Computed values

- Bi2I5Br in P1: PBEsol+D3 (remark: doubtful: it includes the strain energy of another functional's geometry) enthalpy of mixing ΔH_mix from the R-3 end members BiBr3 and BiI3 3.661 meV per atom